DFT results

CHGNet 0.3.0 (machine-learned potential) gives Hf4CN3 (C2/m) an atomic volume of 11.9 Å³ per atom.
MACE-MPA-0 (machine-learned potential) predicts that GaIn3S6 (R3) (+3% biaxial strain in the (0001) plane) has an atomic volume of 22.4 Å³ per atom.